Calculations on a (100)-oriented surface of CrNa₃O₄ (space group I4̄2m) (5.0 Å film) with HSE06 yield a net magnetic moment μ of 0.1 μ_B/atom.